Calculated properties

Compound & Symmetry & System & Theory & Remark & Result \\
\hline
LaTiP2O8 & C2 & N substituting for O (site 4 of 4), 1 in 32 & HISS & - & calculated E$_{gap}$ (HOMO-LUMO) 3.867 eV; cell spin magnetic moment 3 μB; highest spin moment of any atom 0.765 μB \\
trigonal Ta$_2$Nb$_3$V$_2$N$_7$ & P3m1 & P$_{N}$ (site 1 of 7), 4.76% P substitution & DFT (LDA) & - & calculated E$_{gap}$ (HOMO-LUMO) 0.000 eV \\
hexagonal SnGe$_5$ & P6$_3$mc & neutral V$_{Ge}$ (site 4 of 5), calculated in a cell of 48 atoms & DFT-HSE06 & - & calculated E$_{gap}$ (HOMO-LUMO) 0.000 eV \\
In3Ga5P2Sb6 & Pmm2 & S substituting for P (next to 2 Ga and 2 In), 1 in 4 & DFT-HSE06 & - & calculated E$_{gap}$ (HOMO-LUMO) 0.000 eV \\
WMo2VTe8 & P3m1 & neutral Te interstitial, 36-atom cell & DFT-r2SCAN & doubtful: the cells may differ in a second way, such as a distortion that only some of them made, so their differences needn't come from the stated change & calculated E$_{gap}$ (HOMO-LUMO) 0.072 eV \\
rhombohedral GeSb$_2$S$_4$ & R3m & Cl$_{S}$ (site 1 of 4), biaxial ε$_∥$ = -0.8% on (0001), 25% Cl & r2SCAN+rVV10 & - & calculated E$_{gap}$ (HOMO-LUMO) 0.000 eV \\
orthorhombic Hg$_3$Se$_2$Te & Pmm2 & Al$_{Hg}$ (site 4 of 4), substitution level 1/12 & PBEsol+D3(BJ) & - & calculated E$_{gap}$ (HOMO-LUMO) 0.000 eV \\
orthorhombic In$_6$GaN$_7$ & Imm2 & neutral Ga$_{i}$, calculated in a cell of 28 atoms & DFT-PBEsol & - & calculated E$_{gap}$ (HOMO-LUMO) 0.000 eV \\